## N vacancy near the interface of pseudomorphic Al0.25Ga0.75N on GaN(0001), 1.6 Å into the GaN from interface 1, the Ga face, (0001), of GaN against Al0.25Ga0.75N, total charge +1, reaction: the N vacancy + H2 → 2 H on its cations
r²SCAN results
remark: one path at one site in one model; only H's modes are counted; not checked against measurements
ZPE correction to Ea,fwd with ordinary hydrogen (protium): -0.093 eV
ΔZPE of the forward barrier for D: -0.066 eV
ΔE_ZPE,rev (H): -0.029 eV
ΔZPE of the reverse barrier with deuterium: -0.021 eV
ZPE correction to the reaction energy (H): -0.064 eV
difference in zero-point energy between products and reactants, with deuterium: -0.045 eV

## threefold-coordinated Ga with a dangling bond, bonded to two As and one O, near the interface of Al2O3 on the cation-terminated In0.5Ga0.5As(001) surface, 0.5 Å into the In0.5Ga0.5As from interface 1, the upper cation-terminated (001) face of In0.5Ga0.5As against Al2O3, total charge -1, reaction: Ga-H → H in one of that atom's back bonds
r²SCAN results
remark: one path at one site in one model; the bonds that change differ from those named; a carrier stays in the bands, so the reacting atoms have another charge; only H's modes are counted, with one too many at the saddle; not checked against measurements
ZPE correction to Ea,fwd with ordinary hydrogen (protium): -0.061 eV
ΔZPE of the forward barrier for D: -0.043 eV
ΔE_ZPE,rev (H): -0.045 eV
ΔZPE of the reverse barrier with deuterium: -0.032 eV
ZPE correction to the reaction energy (H): -0.016 eV
difference in zero-point energy between products and reactants, with deuterium: -0.012 eV

## O vacancy near the amorphous SiO2/β-Ga2O3(-201) interface, 5.1 Å into the amorphous SiO2 from interface 1, total charge 0, reaction: Si-Si + HF → Si-F + H-Si
r²SCAN results
remark: one path at one site in one model; an end point may not be fully relaxed; only H's modes are counted; not checked against measurements
ZPE correction to Ea,fwd with ordinary hydrogen (protium): -0.151 eV
ΔZPE of the forward barrier for D: -0.107 eV
ΔE_ZPE,rev (H): -0.125 eV
ΔZPE of the reverse barrier with deuterium: -0.088 eV
ZPE correction to the reaction energy (H): -0.026 eV
difference in zero-point energy between products and reactants, with deuterium: -0.018 eV

## the reaction Co(CO)2(NO)* → Co(CO)(NO)* + CO* on Co(0001)
rev-vdW-DF2 results
E_ZPE(TS) − E_ZPE(IS): -0.02 eV